Relaxed structures from a DFT study of interstitial O at the perfect basal screw dislocation in AlN (P63mc)

They can include metastable forms and reference structures, such as a clean host or a free molecule. Learned potentials proposed many of the starting structures, and made any amorphous part.

The defect in the dipole's cell (Al288N288O, charge +1, net moment 1 μB), relaxed in r2SCAN:
577
Lattice="16.2484 -14.9327 1.5532 16.1962 14.9327 -1.5536 0 0 12.4276" pbc="T T T"
N 22.725 7.147 -0.636
Al 10.13 7.77 -0.61
Al 22.726 5.251 -0.532
Al 20.935 7.765 -0.455
Al 11.925 10.256 -0.473
Al 11.943 5.288 -0.381
N 11.927 7.186 -0.443
N 17.33 7.174 -0.35
Al 15.535 7.768 -0.355
N 15.536 9.663 -0.371
N 20.941 9.659 -0.447
Al 17.331 10.251 -0.358
N 20.942 4.649 -0.314
N 15.541 4.688 -0.261
Al 17.331 5.279 -0.261
N 17.324 12.147 -0.299
Al 15.532 12.738 -0.289
N 11.926 2.194 -0.148
N 17.313 2.192 -0.066
Al 15.523 2.79 -0.102
Al 20.807 2.772 -0.072
N 15.546 -0.298 0.143
Al 17.33 0.291 0.133
O 22.448 2.054 0.139
Al 29.059 2.798 0.123
N 20.903 -0.328 0.247
Al 11.953 0.292 0.173
N 3.777 2.199 0.17
N 17.343 -2.788 0.307
Al 15.549 -2.195 0.281
N 11.958 -2.796 0.367
Al 20.923 -2.223 0.408
N 10.194 -0.307 0.361
Al 22.673 0.221 0.4
Al 10.172 -2.191 0.512
Al 7.445 2.791 0.51
N 10.163 -5.276 0.634
Al 22.75 -4.678 0.626
N 22.731 -2.77 0.606
N 7.443 4.688 0.574
Al 25.431 5.231 0.606
N 25.086 2.386 0.756
N 26.377 -5.258 0.904
Al 6.537 -4.674 0.943
Al 9.226 5.277 0.949
N 9.215 7.179 0.928
Al 23.641 7.752 0.892
N 6.523 -2.777 0.965
Al 26.372 -2.164 0.989
N 23.599 4.681 1.049
N 26.342 -0.232 1.05
N 20.028 7.173 1.117
Al 12.837 7.772 1.116
N 12.837 9.668 1.086
Al 20.027 10.254 1.12
N 28.157 -2.773 1.157
Al 4.733 -2.199 1.17
N 9.178 2.192 1.242
N 12.849 4.692 1.201
Al 20.021 5.284 1.236
N 14.632 7.18 1.199
Al 18.229 7.766 1.193
N 18.234 9.661 1.188
Al 14.633 10.252 1.18
N 14.626 12.15 1.246
Al 6.482 0.326 1.297
Al 28.141 0.303 1.316
N 18.23 4.689 1.306
Al 14.639 5.283 1.274
Al 18.229 12.738 1.261
N 4.721 -0.303 1.362
N 31.776 -0.297 1.393
Al 1.12 0.298 1.435
Al 12.836 2.796 1.392
Al 23.407 2.835 1.429
N 14.623 2.197 1.469
N 19.947 2.187 1.51
Al 18.177 2.792 1.483
N 14.645 -12.74 1.634
Al 18.248 -12.137 1.677
N 12.865 -0.301 1.743
N 18.22 -0.306 1.717
Al 14.642 0.295 1.679
N 28.111 2.208 1.656
N 18.261 -10.238 1.826
Al 14.675 -9.651 1.832
N 14.653 -2.788 1.849
Al 19.994 0.288 1.758
Al 4.687 2.807 1.765
N 12.88 -10.246 1.892
Al 20.052 -9.642 1.918
N 14.659 -7.757 1.907
Al 18.253 -7.166 1.927
N 18.25 -5.271 1.926
Al 14.657 -4.681 1.92
Al 12.86 -2.196 1.894
Al 18.234 -2.204 1.859
Al 9.22 0.279 1.907
N 6.439 2.178 1.928
N 20.049 -7.747 2.013
Al 12.869 -7.16 1.979
N 12.864 -5.273 2.001
Al 20.044 -4.69 2.004
N 20.028 -2.795 1.961
N 23.67 -0.278 2.018
Al 26.395 2.876 2.019
N 9.234 -2.78 2.109
N 26.383 4.733 2.136
Al 6.508 5.271 2.116
N 9.235 -7.796 2.165
Al 23.669 -7.168 2.229
N 23.673 -5.261 2.199
Al 9.245 -4.678 2.201
Al 23.659 -2.191 2.176
Al 25.466 -4.67 2.441
N 7.454 -5.279 2.47
N 25.451 -2.758 2.504
Al 7.453 -2.186 2.506
N 22.721 7.187 2.489
Al 10.132 7.767 2.496
N 10.159 4.688 2.551
Al 22.701 5.312 2.63
Al 11.933 10.248 2.633
N 3.823 -2.786 2.722
Al 29.082 -2.19 2.734
N 7.498 -0.292 2.709
Al 25.414 0.313 2.676
Al 11.944 5.288 2.726
N 11.929 7.186 2.663
Al 20.925 7.776 2.655
N 15.536 9.664 2.733
N 20.935 9.667 2.659
Al 17.331 10.252 2.748
Al 10.153 2.802 2.784
N 15.539 4.69 2.847
N 20.921 4.696 2.799
N 17.33 7.179 2.758
Al 15.534 7.769 2.751
N 17.327 12.148 2.806
Al 15.535 12.736 2.815
N 29.076 -0.289 2.851
Al 17.328 5.286 2.851
N 2.027 -0.297 2.963
Al 3.81 0.308 2.961
Al 30.87 0.291 2.958
N 11.926 2.194 2.96
N 22.586 2.179 2.997
Al 15.514 2.792 3.012
Al 20.838 2.801 3.035
N 17.297 2.194 3.056
N 17.345 -12.737 3.203
Al 15.562 -12.142 3.201
Al 17.321 0.294 3.246
Al 29.082 2.799 3.228
N 15.54 -0.298 3.253
N 20.915 -0.313 3.349
Al 11.952 0.292 3.28
N 3.779 2.199 3.274
N 15.569 -10.246 3.367
Al 17.361 -9.648 3.386
N 17.339 -2.788 3.417
Al 15.546 -2.195 3.389
N 20.96 -10.228 3.471
Al 11.983 -9.628 3.477
N 17.353 -7.754 3.471
N 11.958 -7.743 3.538
Al 15.56 -7.163 3.462
N 15.555 -5.271 3.474
Al 17.348 -4.683 3.473
N 11.957 -2.798 3.474
Al 20.935 -2.211 3.515
N 10.194 -0.307 3.468
Al 22.675 0.306 3.469
N 25.376 2.208 3.458
Al 20.959 -7.169 3.584
N 20.96 -5.269 3.571
Al 11.956 -4.689 3.562
Al 10.172 -2.191 3.618
Al 7.445 2.79 3.617
Al 10.154 -7.177 3.706
N 10.159 -5.279 3.735
Al 22.752 -4.679 3.731
N 22.735 -2.775 3.71
N 7.443 4.687 3.68
Al 25.438 5.3 3.741
N 22.754 -7.761 3.756
N 26.382 -5.263 4.009
Al 6.535 -4.674 4.048
N 9.216 7.176 4.035
Al 23.641 7.781 4.014
N 6.523 -2.777 4.07
Al 26.391 -2.193 4.099
Al 9.227 5.275 4.056
N 26.41 -0.304 4.194
N 23.664 4.691 4.152
N 20.024 7.185 4.231
Al 12.839 7.767 4.223
N 12.842 9.662 4.194
Al 20.027 10.254 4.23
N 28.179 -2.789 4.262
Al 4.733 -2.2 4.276
N 9.179 2.191 4.349
N 12.85 4.691 4.309
N 14.635 7.179 4.307
Al 18.227 7.771 4.304
N 18.232 9.664 4.297
Al 14.637 10.248 4.287
Al 6.482 0.325 4.404
Al 28.178 0.287 4.428
Al 23.677 2.783 4.357
N 18.231 4.691 4.416
Al 14.64 5.283 4.384
Al 20.016 5.296 4.352
N 14.637 12.143 4.354
Al 18.23 12.737 4.368
N 4.721 -0.303 4.468
N 31.782 -0.298 4.493
Al 1.126 0.297 4.539
Al 12.835 2.796 4.502
N 14.62 2.197 4.582
N 19.968 2.19 4.607
Al 18.194 2.793 4.589
N 14.657 -12.741 4.732
Al 18.25 -12.136 4.779
N 18.228 -0.303 4.822
Al 14.64 0.296 4.788
N 28.165 2.193 4.756
N 18.262 -10.238 4.93
Al 14.676 -9.647 4.936
N 12.863 -0.301 4.851
Al 20.006 0.295 4.86
Al 4.687 2.806 4.871
Al 26.406 2.821 4.945
N 12.883 -10.242 4.993
Al 20.053 -9.642 5.024
N 14.659 -7.753 5.014
Al 18.255 -7.164 5.033
N 18.252 -5.27 5.032
Al 14.656 -4.679 5.027
N 14.652 -2.786 4.957
Al 12.859 -2.196 5
Al 18.239 -2.201 4.964
Al 9.22 0.278 5.014
N 6.439 2.177 5.035
N 20.049 -7.749 5.119
Al 12.868 -7.156 5.086
N 12.863 -5.269 5.108
Al 20.047 -4.687 5.108
N 20.033 -2.791 5.065
N 23.703 -0.287 5.089
N 9.236 -2.778 5.215
N 26.401 4.7 5.217
Al 6.508 5.269 5.223
N 9.235 -7.745 5.287
Al 23.669 -7.172 5.335
N 23.674 -5.268 5.303
Al 9.248 -4.676 5.306
Al 23.67 -2.193 5.268
Al 25.468 -4.682 5.547
N 7.452 -5.258 5.583
N 25.456 -2.779 5.61
Al 7.453 -2.188 5.612
N 22.727 7.171 5.594
Al 10.134 7.761 5.602
Al 25.453 0.287 5.748
N 10.159 4.688 5.659
Al 22.729 5.275 5.715
Al 11.936 10.24 5.738
N 3.824 -2.785 5.831
Al 29.095 -2.203 5.839
N 7.498 -0.293 5.816
Al 11.945 5.286 5.834
N 11.931 7.183 5.771
Al 20.933 7.77 5.766
N 15.538 9.661 5.843
N 20.938 9.666 5.769
Al 10.152 2.801 5.891
N 20.939 4.695 5.902
N 17.331 7.178 5.868
Al 15.536 7.766 5.861
Al 17.332 10.252 5.858
N 17.33 12.147 5.915
Al 15.539 12.733 5.924
N 29.107 -0.305 5.959
N 22.66 2.169 6.004
N 15.542 4.689 5.956
Al 17.333 5.283 5.961
N 2.029 -0.298 6.07
Al 3.811 0.308 6.069
Al 30.889 0.289 6.064
N 11.925 2.195 6.069
Al 15.524 2.791 6.12
Al 20.905 2.796 6.104
N 17.312 2.195 6.163
N 17.354 -12.738 6.306
Al 15.574 -12.141 6.302
Al 29.111 2.799 6.311
N 15.546 -0.296 6.359
N 20.937 -0.31 6.445
Al 11.952 0.292 6.389
Al 17.329 0.295 6.351
N 3.781 2.199 6.381
N 25.407 2.198 6.409
N 15.575 -10.244 6.469
Al 17.365 -9.647 6.491
N 17.342 -2.786 6.523
Al 15.549 -2.194 6.495
Al 22.704 0.307 6.531
N 20.96 -10.229 6.577
Al 11.988 -9.632 6.58
N 17.355 -7.753 6.577
N 11.96 -7.743 6.646
Al 15.563 -7.161 6.568
N 15.557 -5.269 6.58
Al 17.35 -4.681 6.578
N 11.959 -2.793 6.582
Al 20.944 -2.209 6.615
N 10.193 -0.306 6.576
Al 20.96 -7.169 6.69
N 20.962 -5.27 6.675
Al 11.96 -4.681 6.671
Al 10.172 -2.19 6.725
Al 7.444 2.79 6.725
Al 10.165 -7.154 6.817
N 10.164 -5.263 6.845
Al 22.754 -4.68 6.832
N 22.742 -2.777 6.807
N 7.442 4.688 6.789
Al 25.461 5.3 6.817
N 22.754 -7.763 6.862
N 26.386 -5.272 7.116
N 9.217 7.177 7.144
Al 23.646 7.773 7.114
Al 6.534 -4.666 7.16
N 6.522 -2.771 7.18
Al 26.398 -2.206 7.193
N 23.694 4.673 7.248
Al 9.227 5.275 7.164
N 26.434 -0.314 7.277
N 20.029 7.177 7.339
Al 12.839 7.766 7.331
N 12.841 9.66 7.304
Al 20.029 10.252 7.339
N 28.185 -2.798 7.366
Al 4.731 -2.198 7.385
Al 23.737 2.77 7.37
N 12.85 4.692 7.417
N 14.634 7.178 7.415
Al 18.232 7.767 7.412
N 18.234 9.662 7.405
Al 14.638 10.246 7.395
Al 6.481 0.325 7.512
Al 28.203 0.278 7.52
N 9.177 2.192 7.457
N 18.244 4.687 7.523
Al 14.642 5.281 7.491
Al 20.033 5.284 7.454
N 14.638 12.141 7.462
Al 18.229 12.737 7.478
N 4.719 -0.302 7.578
N 31.788 -0.302 7.605
Al 1.13 0.297 7.648
Al 12.837 2.796 7.608
N 14.624 2.197 7.687
N 20.018 2.193 7.702
Al 18.228 2.788 7.688
N 14.683 -12.743 7.833
N 28.211 2.182 7.83
Al 18.254 -12.137 7.886
N 18.243 -0.3 7.924
Al 14.643 0.296 7.894
Al 26.469 2.832 7.886
N 18.263 -10.238 8.037
Al 14.686 -9.645 8.04
N 12.866 -0.299 7.958
Al 20.025 0.297 7.955
Al 4.685 2.806 7.98
N 12.898 -10.242 8.093
Al 20.053 -9.642 8.131
N 14.665 -7.752 8.12
Al 18.255 -7.164 8.139
N 18.253 -5.27 8.138
Al 14.659 -4.678 8.134
N 14.654 -2.786 8.063
Al 12.862 -2.194 8.108
Al 18.245 -2.2 8.067
Al 9.22 0.278 8.122
N 6.438 2.178 8.143
N 20.05 -7.749 8.225
Al 12.874 -7.154 8.191
N 12.867 -5.268 8.215
Al 20.048 -4.688 8.212
N 20.037 -2.792 8.164
N 23.715 -0.29 8.188
N 9.235 -2.775 8.324
N 26.427 4.7 8.291
Al 6.508 5.271 8.331
N 9.244 -7.745 8.387
Al 23.669 -7.175 8.44
N 23.673 -5.272 8.407
Al 9.248 -4.672 8.416
Al 23.673 -2.198 8.363
Al 25.466 -4.69 8.648
N 7.454 -5.263 8.689
N 25.456 -2.789 8.704
Al 7.453 -2.185 8.721
N 22.735 7.159 8.695
Al 10.131 7.768 8.712
Al 25.477 0.282 8.79
N 10.159 4.689 8.767
Al 22.748 5.262 8.805
Al 11.935 10.241 8.847
N 3.824 -2.786 8.94
Al 29.096 -2.209 8.945
N 7.498 -0.291 8.925
Al 11.944 5.288 8.941
N 11.928 7.186 8.879
Al 20.939 7.762 8.871
N 20.941 9.659 8.876
Al 10.152 2.802 8.998
N 20.957 4.687 9.012
N 17.332 7.174 8.974
Al 15.536 7.766 8.968
N 15.537 9.661 8.952
Al 17.332 10.251 8.965
N 17.326 12.147 9.024
Al 15.533 12.734 9.035
N 29.107 -0.312 9.068
N 15.545 4.687 9.062
Al 17.336 5.279 9.064
N 2.026 -0.298 9.182
Al 3.809 0.309 9.178
Al 30.89 0.285 9.172
N 11.925 2.195 9.174
N 22.698 2.156 9.153
Al 15.531 2.789 9.222
Al 20.941 2.79 9.219
N 17.323 2.191 9.258
N 25.499 2.194 9.307
N 17.361 -12.739 9.414
Al 15.584 -12.143 9.408
Al 29.127 2.788 9.402
N 15.55 -0.297 9.464
N 20.938 -0.317 9.547
Al 11.952 0.293 9.495
Al 17.335 0.292 9.452
N 3.778 2.199 9.491
N 15.576 -10.245 9.578
Al 17.366 -9.647 9.599
N 17.345 -2.786 9.626
Al 15.551 -2.194 9.601
Al 22.706 0.294 9.634
N 20.959 -10.227 9.685
Al 12.006 -9.629 9.678
N 17.356 -7.753 9.684
Al 15.564 -7.162 9.676
N 15.558 -5.269 9.688
Al 17.351 -4.682 9.684
N 11.959 -2.794 9.689
Al 20.944 -2.215 9.715
N 10.194 -0.306 9.683
N 11.969 -7.742 9.752
Al 20.959 -7.17 9.797
N 20.961 -5.271 9.781
Al 11.962 -4.683 9.778
Al 10.173 -2.191 9.833
Al 7.444 2.791 9.832
Al 10.172 -7.156 9.92
Al 22.753 -4.686 9.934
N 22.741 -2.784 9.903
N 7.442 4.688 9.896
Al 25.486 5.301 9.91
N 22.754 -7.76 9.972
N 10.165 -5.266 9.952
N 26.381 -5.26 10.228
Al 23.648 7.763 10.216
Al 6.536 -4.671 10.266
N 6.523 -2.775 10.288
Al 26.392 -2.226 10.28
N 26.413 -0.335 10.344
Al 23.973 2.782 10.306
N 23.721 4.664 10.341
Al 9.226 5.277 10.271
N 9.214 7.18 10.25
N 20.028 7.168 10.443
Al 12.837 7.77 10.44
N 12.836 9.667 10.415
Al 20.029 10.251 10.443
N 28.181 -2.795 10.474
Al 4.732 -2.199 10.492
N 12.85 4.692 10.523
N 14.632 7.179 10.521
Al 18.232 7.765 10.517
N 18.235 9.66 10.511
Al 14.633 10.249 10.503
Al 6.481 0.325 10.619
Al 28.192 0.256 10.623
N 9.177 2.192 10.564
N 18.243 4.68 10.628
Al 14.641 5.282 10.595
Al 20.03 5.275 10.552
N 14.625 12.146 10.571
Al 18.229 12.737 10.584
N 4.72 -0.303 10.685
N 31.776 -0.3 10.721
Al 12.838 2.796 10.713
Al 1.121 0.296 10.76
N 14.625 2.196 10.788
N 20.016 2.169 10.802
Al 18.218 2.781 10.788
Al 26.536 2.803 10.842
N 14.693 -12.748 10.939
N 28.232 2.156 10.93
Al 18.249 -12.138 10.999
N 18.236 -0.305 11.032
Al 14.644 0.295 10.998
N 18.261 -10.239 11.147
N 12.867 -0.3 11.064
Al 20.02 0.271 11.06
Al 4.686 2.807 11.087
N 12.894 -10.253 11.203
Al 14.684 -9.649 11.15
Al 20.052 -9.642 11.239
N 14.663 -7.756 11.228
Al 18.254 -7.165 11.247
N 18.253 -5.27 11.246
Al 14.658 -4.68 11.241
N 14.654 -2.787 11.169
Al 12.862 -2.195 11.215
Al 18.241 -2.204 11.174
Al 9.22 0.279 11.228
N 20.049 -7.748 11.333
Al 12.872 -7.159 11.301
N 12.866 -5.271 11.324
Al 20.047 -4.69 11.318
N 20.037 -2.793 11.27
N 23.622 -0.305 11.322
N 6.438 2.178 11.251
N 9.236 -2.78 11.431
N 26.414 4.628 11.396
Al 6.507 5.272 11.438
N 9.254 -7.754 11.491
Al 23.669 -7.167 11.55
N 23.671 -5.257 11.519
Al 9.249 -4.678 11.523
Al 23.635 -2.216 11.474
N 7.456 -5.272 11.795
Al 25.464 -4.67 11.763
N 25.444 -2.748 11.818
Al 7.454 -2.187 11.828
Al 25.406 0.151 11.828
N 25.132 2.097 11.849
N 10.159 4.689 11.872
N 3.823 -2.788 12.046
N 7.498 -0.292 12.031
Al 29.082 -2.201 12.06
Al 10.153 2.803 12.104
N 29.073 -0.302 12.191
N 2.026 -0.298 12.288
Al 3.809 0.309 12.284
Al 30.865 0.291 12.287
N 17.348 -12.738 12.528
Al 15.564 -12.146 12.529
N 15.57 -10.248 12.69
Al 17.362 -9.65 12.708
N 20.96 -10.227 12.792
Al 11.995 -9.643 12.793
N 17.354 -7.755 12.791
Al 15.562 -7.164 12.784
N 15.557 -5.271 12.795
Al 17.35 -4.683 12.792
N 11.959 -7.756 12.859
Al 20.958 -7.168 12.905
N 20.959 -5.267 12.891
Al 11.959 -4.685 12.885
Al 10.164 -7.168 13.036
N 22.754 -7.757 13.078
